Calculated properties

With r²SCAN with HSE06 band edges, we obtain for titanium incorporated on the aluminum sublattice (Ti_Al) in Al₃YN₄ (space group Cm, No. 8) (an ordered alloy, on the 2a site with 4 N neighbours at a mean 1.95 Å, with the pure elements as reservoirs) (remark: not checked against measurements) a formation energy with Fermi level in mid gap of -0.89 eV and a most stable charge with Fermi level in mid gap of 1 e. With HSE06 + Boltzmann transport with a constant mean free path, we obtain for SrPdGa3 (space group Cmcm) (r2SCAN structure, axes c < a < b) (remark: the same calculation in r2SCAN missed its lab check) an apparent carrier density from the size of the mean Hall coefficient at 295 K of 3.38 ×10²² cm⁻³ and a Hall mobility at 295 K per nm of mean free path of 0.828 cm²/(V s). With transition-state theory on optB88-vdW//r²SCAN+rVV10, we obtain for the reaction Ru(tmm)(CO)3 → Ru(tmm)(CO)2* + CO* (Ru(tmm)(CO)3 = tricarbonyl(trimethylenemethane)ruthenium) at a full inhibitor layer of aniline (bound by aniline → C6H6N* + ½ H2; 2.0 per nm²), less one molecule per cell, on clean Co(0001) (1.47 nm² cell, gas at 10 Pa) (remark: not checked against measurements; from a constrained structure, not a true saddle; with estimated vibrations) a log10 of the reaction probability per collision (250 °C) of 0.0. Calculations on the intermediate in the aqueous cleavage of the Si-N bond of Si(OPO(OH)2)(OH)2-NHSiH3 (a cluster model of nitride in phosphoric acid) by H3PO4 (3 further explicit waters, etchant at 1 mol/L, associative path; at this point: adduct) with ωB97M-V/SMD//B3LYP-D4 yield a Si-N Wiberg bond order (bond to the leaving group) of 0.44, an intrinsic atomic orbital charge on the central Si of 1.86 e and an intrinsic atomic orbital charge on the leaving N of -0.94 e. Calculations on As substituting for Si at the coincidence interface of Si-terminated CoSi2(111) with Ti(0001) (one solute atom per 0.86 nm², matched at 7:12 surface cells, rotated by 10.9°, Ti strained by -2.2% and -2.2%) with RPBE (remark: the same calculation in r2SCAN missed its lab check; an idealized interface, with no sites tried inside the Ti; the partner has distorted; the fracture surfaces are metastable; the interface was relaxed in a higher electronic state; the conductor would break within itself first) yield a Rice-Wang change in the work of separation per solute atom (negative if embrittling) (solute on the Ti fracture surface) of -1.15 eV. With PBE0-D3(BJ), we obtain for gaseous ZrCl4 (10 Pa in 100 Pa of N2) (remark: not checked against measurements) a log10 of the equilibrium fraction of formula units that are monomers (100 °C) of 0.0, a log10 of the equilibrium fraction of formula units that are monomers (200 °C) of 0.0, a log10 of the equilibrium fraction of formula units that are monomers (300 °C) of 0.0 and a log10 of the equilibrium fraction of formula units that are monomers (400 °C) of 0.0. Calculations on lanthanum incorporated on the hafnium sublattice (La_Hf) in m-hafnium(IV) oxide (in its lowest form at each charge) with HSE06 (remark: not checked against measurements) yield a relaxation volume (charge 0) of 14.0 Å³. Calculations on the reaction Me* → CH2* + H* (ligand's decomposition on a metal; following CH4 → Me* + H) on bare Ru(0001) (1.01 nm² cell) with rev-vdW-DF2//r²SCAN+rVV10 yield an activation barrier of 0.43 eV and a reverse barrier of 0.59 eV. Calculations on gaseous Pt(PF3)⁺ (doublet, cation of: (trifluorophosphine)platinum) with ωB97X-D3(BJ) yield a zero-point energy of 0.308 eV, a lowest harmonic wavenumber of 188 cm-1 and a highest harmonic wavenumber of 1039 cm-1. With CCSD(T)//PBE0-D3(BJ), we obtain for the gas-phase reaction RhCl(CO)2 → RhCl(CO) + CO (remark: not checked against measurements; spin-orbit coupling is treated only roughly) a reaction enthalpy at 298 K of 195.4 kJ/mol. With HSE06, we obtain for a pair made of lithium incorporated on the zinc sublattice and an interstitial hydrogen atom (Li_Zn–Hᵢ) in indium gallium zinc oxide (space group P2/m, No. 10) (Ga and Zn ordered in rows, charge +1, spin 1/2, about C1 symmetry, nucleus: Li with 1 H at 1.82 Å and 5 O at 1.85 to 2.21 Å, part of the defect, 2.01 Å from the atom with the most spin) an isotropic ⁷Li hyperfine coupling a of -3.15 MHz, an axial ⁷Li hyperfine coupling b (A∥ = a + 2b) of 2.47 MHz, a quadrupole coupling eQVzz/h of ⁷Li of -0.20 MHz, a field-gradient asymmetry η of 0.44, a net spin on the atom (in its Voronoi cell) of -0.005 electrons and a net p spin on the atom (in its PAW sphere) of -0.001 electrons. With DD-PBE0 on r²SCAN geometries, we obtain for Y interstitial in hydrogenated amorphous silicon nitride (a-SiN:H, 20 at.% H) (charge +1, Fermi level at mid-gap, mean over cells' lowest sites) (remark: not checked against measurements; the glass is a bond-switching model) a solution energy (against a free Y atom) of -6.20 eV. With harmonic transition-state theory on rev-vdW-DF2, we obtain for the reaction cyclo[C(CCH)CHCHCHCHCH]* → cyclo[C(CCH)CCHCHCHCH]* + H* on Mo(110) (remark: this method missed its lab check on barriers) a log10 of the forward rate constant in s⁻¹ (200 °C) of 3.8, a log10 of the forward rate constant in s⁻¹ (300 °C) of 5.4, a log10 of the forward rate constant in s⁻¹ (400 °C) of 6.6, a log10 of the backward rate constant in s⁻¹ (300 °C, per site at unit coverages) of 5.9 and a log10 of the reaction probability per collision from the gas (300 °C) of 0.0. Calculations on the reaction Si-C + CH3OH → Si-OCH3 + H-C of one molecule with one Si-C bond in hydrogenated amorphous silicon carbonitride (SiCN:H) with 39% H (modelled as Si36N22C28H54) (at one 1.92 Å bond picked for a low transition state, with the attacked Si bonded to 2 N and 2 C, and the leaving C to 1 H and 3 Si at angles of 93°, 102° and 146° to the bond, before the molecule comes) with r²SCAN+rVV10 (remark: the glass is a bond-switching model) yield a Bader charge of the attacked Si of 2.87 e and a Bader charge of the leaving C of -2.11 e. With HSE06 on r²SCAN geometries, we obtain for an extra Zn atom in organosilicate glass (SiCOH) with CH2 as a quarter of its bridges (charge 0, mean over cells) (remark: not checked against measurements; the glass is a bond-switching model) a barrier to migrate 10 Å from its lowest site of 2.92 eV. Calculations on the gas-phase reaction V(NiPr2)4 → VH(NiPr2)3 + iPrN=CMe2 with transition-state theory on ωB97M(2)//PBE0-D3(BJ) (remark: not checked against measurements) yield a log10 of the high-pressure rate constant in s⁻¹ (200 °C) of -9.3, a log10 of the high-pressure rate constant in s⁻¹ (300 °C) of -5.4 and a log10 of the high-pressure rate constant in s⁻¹ (400 °C) of -2.6.